Simulation summary

According to PBE+D3(BJ), rhombohedral Al3In2As5 (R3m, rhombohedral) (remark: doubtful: it includes the strain energy of another functional's geometry) has a heat of formation of -0.29 eV/atom.
According to MACE-MPA-0 (machine-learned potential), trigonal MoHfCN (P3m1, trigonal) has a mean atomic volume of 11.3 Å³/atom.